Computed values

Q: What does DFT-r2SCAN give for tungsten interstitial in amorphous Zr2Al2O7 (charge state q = +5, lowest-energy site per supercell, averaged over supercells) (remark: this method missed its lab check; a learned potential made the glass)?
A: The distance from W to its nearest atom is 1.87 Å.